Compound	Space group	Functional	Remark	Energy per atom referenced to the Cmcm atomic arrangement [meV/atom]
BaIrO4Sr	Cmmm, #65	vdW-DF-C09	doubtful: it includes the strain energy of another functional's geometry	-7.109